Simulation summary

* non-crystalline Si15Se50S35: r²SCAN with HSE06's shift (remark: a learned potential made the glass) n (λ = 1550 nm) 2.161
* non-crystalline As30Ge18Te52: r²SCAN with HSE06's shift (remark: a learned potential made the glass) n (λ = 1550 nm) 4.086
* non-crystalline Ge37Te63: r²SCAN with HSE06's shift (remark: a learned potential made the glass) n (λ = 1550 nm) 4.512
* amorphous As27Sb20Si8Se45: r²SCAN with HSE06's shift (remark: a learned potential made the glass) n (λ = 1550 nm) 3.144
* non-crystalline Sb43Ge7S42Se8: r²SCAN with HSE06's shift (remark: a learned potential made the glass) n (λ = 1550 nm) 3.254
* non-crystalline Ge14Sb5S50Te31: r²SCAN with HSE06's shift (remark: a learned potential made the glass) n (λ = 1550 nm) 2.939
* non-crystalline Ge47Sb23S18Te12: r²SCAN with HSE06's shift (remark: a learned potential made the glass) n (λ = 1550 nm) 4.709
* non-crystalline Sb50Se27S23: r²SCAN with HSE06's shift (remark: a learned potential made the glass) n (λ = 1550 nm) 3.576